Q: What does r2SCAN give for the Fe-Cu-Zn compound Fe$_{3}$Cu$_{3}$Zn$_{2}$ (#123)?
A: The magnetic moment is 1.05 μB per atom.